At the HSEsol level, the (10-11) surface of Ni2Sn3 (space group R-3c) (10.5 Å film) shows a density of states within about 0.2 eV of the Fermi level of 0.373 states/eV per atom.
At the PET-MAD-S 1.6 (machine-learned potential) level, a neutral missing lanthanum atom (v_La) (14-fold site) in La5Pd2Ga (space group #69) (32-atom cell, from the pure elements) shows a formation energy of 0.90 eV.
According to hybrid DFT (HSE06), a neutral missing molybdenum atom (v_Mo) in TaWMo2 (space group #123) (32-atom cell, from the pure elements) (remark: doubtful: it includes the strain energy of another functional's geometry) has a formation energy of 4.36 eV.
At the HISS level, FeMoCo16 (space group #12) shows a calculated band gap of 0.00 eV.
At the SevenNet-l3i5 (machine-learned potential) level, SrGaF5 (space group #15) shows a volume of 16.2 Å³ per atom.
According to DFT (r2SCAN), Ru2PtNiSi4 (space group Amm2) has a density of states within about 0.4 eV of the Fermi level of 0.449 states/eV per atom.
At the r2SCAN+D3(BJ) level, a neutral missing rubidium atom (v_Rb) in Rb2LiTiCl6 (space group #164) (30-atom cell, from the pure elements) (remark: doubtful: it includes the strain energy of another functional's geometry) shows a formation energy of 3.64 eV.
At the DFT (r2SCAN) level, FeCo4 (space group #87) shows a volume of 11.1 Å³ per atom.
At the r2SCAN+rVV10 level, a nanosheet of In7GaSe8 (space group #160) (2 layers) shows a calculated smallest direct gap of 1.529 eV.
At the DFT (r2SCAN) level, MgCdZnS3 (space group #186) shows a hole mass (harmonic mean over directions) of 0.664 m_e.
At the r2SCAN+rVV10 level, SrPb2SnO (space group #123) (remark: doubtful: it includes the strain energy of another functional's geometry) shows an energy of mixing from Sr3SnO and Pb3SnO in the Pm-3m structure of -92.81 meV/atom.
According to HSE12, a (100)-oriented slab of ScPd5Ag2 (about 8 Å thick ({110} on the underlying tetragonal axes), with Au for the outermost Ag) has a calculated band gap of 0.00 eV.
At the DFT (LDA) level, VCu5 (space group #10) shows a density of states within about 0.4 eV of the Fermi level of 0.786 states/eV per atom, a spin polarisation near the Fermi level of 22.27 % and a largest spin moment on one atom of 1.483 μB.
At the PBEsol+DMFT level, W3VS4Se4 (space group P3m1) shows a largest lasting moment of a d shell in the paramagnet of 0.519 μB and a largest instantaneous moment of a d shell of 1.847 μB.
At the WC level, Tl2Se5 (space group C2/m) (remark: doubtful: it includes the strain energy of another functional's geometry) shows a formation energy of -0.11 eV per atom.
At the DFT (r2SCAN) level, Cu12AlAg3 (space group #71) (remark: doubtful: the k-mesh, or the interpolation on it, may be too coarse) shows a density of states within about 0.4 eV of the Fermi level of 0.288 states/eV per atom and an energy of mixing from Cu3Al and Cu3Ag in the Immm structure of -0.372 meV/atom.
According to DFT (PBEsol), Cr3B2 (101) (space group #127) (7.6 Å film) (remark: doubtful: the cells may be in different spin or electronic states, so their differences needn't come from the stated change) has a work function of 4.27 eV.
According to DFT (r2SCAN), Ti3TaN (space group #221) has a density of states within about 0.4 eV of the Fermi level of 0.591 states/eV per atom.
According to DFT (PBEsol), Y6In2N (space group #225) has a volume of 24.5 Å³ per atom.
According to r2SCAN+SOC, a silicon substitutional on carbon (Si_C) in perovskite Ti3AlC (1 in 8) has a density of states within about 0.4 eV of the Fermi level of 0.690 states/eV per atom.
According to hybrid DFT (HSE06), a chlorine substitutional on oxygen (Cl_O) (site 1 of 3) in YGaO3 (space group #15) (1 in 24) has a calculated widest gap near the Fermi level of 3.064 eV, a calculated gap between filled and empty levels of 1.193 eV, a net spin moment of the cell of 1 μB and a largest spin moment on one atom of 0.072 μB.
According to DFT (PBEsol), Mn12AlGa3 (space group #229) has an energy of mixing from Mn3Ga and Mn3Al in the Pm-3m structure of 0.957 meV/atom.
According to TM, BaSrSn2Zn2Sb4 (space group #8) has a density of states within about 0.4 eV of the Fermi level of 0.154 states/eV per atom.
At the r2SCAN+rVV10+SOC level, Zr2NiCu (001) (space group #11) (17.8 Å film) shows a calculated band gap of 0.00 eV.
At the HISS level, the (001) surface of Mg2GeO4 (space group Fddd) (8.1 Å film) shows a calculated smallest direct gap of 5.526 eV. Experimentally, Mg2GeO4 (spinel, Fd-3m) has an optical gap of 5.1 eV (film, spectroscopic ellipsometry).
According to DFT (PBEsol), a (110)-oriented slab of Co2Pt2NiAl (about 8 Å thick) has a net magnetic moment of 0.62 μB per atom.
According to hybrid DFT (HSE06), a (010)-oriented slab of MgHgS2 (about 9 Å thick (on the ordered crystal's own axes), with Zn for the outermost Hg) has an ionization potential of 6.70 eV.
According to DFT (PBEsol), a (100) film of Ti7Nb3 (about 13 Å thick (on the ordered crystal's own axes), with Mn for the outermost Ti) has a work function of 3.81 eV.
At the DFT (r2SCAN) level, Y4CNS2 (space group P2/m) shows a calculated band gap of 0.00 eV.
According to DFT (r2SCAN), HfTi2TaN4 (space group #156) has a lattice constant a of 2.995 Å and a lattice constant c of 21.24 Å.
At the r2SCAN+D3(BJ) level, WMo3S2Te6 (space group #6) shows a density of states within about 0.4 eV of the Fermi level of 0.302 states/eV per atom.
At the GW (G0W0@r2SCAN) level, the (110) surface of GaInAs2 (space group Pmc21) (7.2 Å film) shows a calculated band gap of 2.06 eV. In the lab, Ga0.5In0.5As (alloy) shows a band gap of 0.8 eV (polycrystal, 100 K, direct, n = 5e16 to 2.5e18 cm-3, photoconductivity).